Simulation summary

InCl3 in C2/m (300 K) was studied in r2SCAN+rVV10, where its frequency below which heat is carried in 100 nm grains (50%) equals 42 cm-1 and its frequency below which heat is carried in 100 nm grains (90%) equals 118 cm-1.
AgTbSe2 in I4_1md was studied in r2SCAN + spin-orbit coupling (remark: The undoped crystal's own electrons and holes change the coefficient by 10 μV/K or more up to 10¹⁸ per cm³ at 900 K, and the second set's often at heavier doping and lower temperature too. Those values hang on the gap, and on giving electrons and holes the same relaxation time. r2SCAN usually makes a gap too narrow. In the DFT code and without spin-orbit coupling, HSE06 gives these bands a gap of 1.43 eV), where its undoped Seebeck coefficient (600 K) equals -233 μV/K and its undoped Seebeck coefficient (900 K) equals -69 μV/K.
The Lu 4d core level of Lu2BaO4 in Pnma (reference: lutetium, in space group 194) was studied in r2SCAN, where its binding energy shift equals -1.43 eV, its initial state part of the shift equals -3.39 eV and its screening part of the shift equals 1.96 eV.
Within r2SCAN+U, Li2CoW2O8 in P-1 (at 600 K) is found to have a median free path (heat carriers) of 11 nm, a median speed (heat carriers) of 2.8 km/s and a median lifetime (heat carriers) of 3.6 ps.
Within r2SCAN + spin-orbit coupling, holes in LiTlHPO3 in C2 is found to have a Seebeck coefficient at 300 K (doping 1e+18 per cm³) of 735 μV/K, a Seebeck coefficient at 300 K (doping 1e+19 per cm³) of 537 μV/K, a Seebeck coefficient at 300 K (doping 1e+20 per cm³) of 340 μV/K and a Seebeck coefficient at 300 K (doping 1e+21 per cm³) of 152 μV/K.
wurtzite-stannite HgCu2SiSe4 was studied in HSE06 + spin-orbit coupling, where its undoped Seebeck coefficient with scattering by density of states (600 K) equals -846 μV/K and its undoped Seebeck coefficient with scattering by density of states (900 K) equals -559 μV/K.
Within HSE06 + spin-orbit coupling, Mg3Nb6O11 in P-3m1 is found to have a undoped conductivity over relaxation time (a, 600 K) of 9.5e-05 ×10¹⁸ per Ω m s, a undoped conductivity over relaxation time (a, 900 K) of 0.0082 ×10¹⁸ per Ω m s, a undoped conductivity over relaxation time (c, 600 K) of 7.5e-05 ×10¹⁸ per Ω m s and a undoped conductivity over relaxation time (c, 900 K) of 0.0059 ×10¹⁸ per Ω m s.
V6O7F5 in P1 was studied in r2SCAN+U and HSE06, where its strongest infrared line equals 548 cm-1, its strongest infrared line's intensity equals 1034 km/mol, its total infrared intensity equals 17981 km/mol and its highest polar longitudinal frequency equals 785 cm-1.
Within r2SCAN, BeLiP in P4/nmm is found to have a mean longitudinal polar phonon of 54 meV.
RhNbGe in F-43m was studied in r2SCAN, where its mean longitudinal polar phonon equals 36 meV.
SnPdS in Pca2_1 (300 K) was studied in r2SCAN, where its cubic forces at classical thermal displacements percent of harmonic equals 17, its four phonon percent of heat carrying phonons scattering equals 4 and its tunnelling percent of conductivity equals 1.
SnSrBa in Pnma was studied in r2SCAN, where its static dielectric constant equals 26.8.
Within HSE06 + spin-orbit coupling, Ga2Te5 in I4/m is found to have a undoped conductivity over relaxation time (900 K) of 0.0031 ×10¹⁸ per Ω m s.
NbBa2N3 in C2/c was studied in r2SCAN, where its rms displacement at 298 K (Ba, a) equals 0.107 Å, its rms displacement at 298 K (Ba, b) equals 0.095 Å, its rms displacement at 298 K (Ba, c) equals 0.097 Å, its rms displacement at 298 K (Nb, a) equals 0.070 Å, its rms displacement at 298 K (Nb, b) equals 0.077 Å and its rms displacement at 298 K (Nb, c) equals 0.072 Å.
Holes in Ba2SrSeO6 in Fm-3m was studied in r2SCAN + spin-orbit coupling, where its Seebeck coefficient at 600 K (doping 1e+18 per cm³) equals 838 μV/K, its Seebeck coefficient at 600 K (doping 1e+19 per cm³) equals 640 μV/K, its Seebeck coefficient at 600 K (doping 1e+20 per cm³) equals 442 μV/K and its Seebeck coefficient at 600 K (doping 1e+21 per cm³) equals 244 μV/K.
Ta2FeB2 in P4/mbm was studied in r2SCAN, where its mean on site force constant (Ta) equals 327 N/m, its mean on site force constant (Fe) equals 192 N/m and its mean on site force constant (B) equals 218 N/m.